DFT results

Within r²SCAN, Y3Sc2Ru2 (C2/m, no. 12) is found to have a nearest neighbours (Sc–Ru) of 2.58 Å and a nearest neighbours (Y–Ru) of 2.91 Å.
LaTi(PO4)2 (C2, no. 5) was studied in r2SCAN+U, where its nearest neighbours (P–O) equals 1.52 Å, its nearest neighbours (Ti–O) equals 1.93 Å and its nearest neighbours (La–O) equals 2.48 Å.